{"formula": "CoIrPt₁₄ intermetallic", "sg": "Amm2, orthorhombic", "xc": "DFT-r2SCAN", "resistivity–mean free path product along the worst axis [×10⁻¹⁶ Ω m²]": 12.7, "spin polarization of the current [%]": 1}
{"formula": "C₁₉H₁₂ClN₅O₂S", "sg": "P-1, triclinic", "xc": "r²SCAN+rVV10", "N 2p orbital occupancy per atom": 3.3, "N 2p-band center vs. VBM (occupied states) [eV]": -4.44, "S 3p orbital occupancy per atom": 3.7, "S 3p-band center vs. VBM (occupied states) [eV]": -4.08, "Cl 3p orbital occupancy per atom": 5.0, "Cl 3p-band center vs. VBM (occupied states) [eV]": -3.80}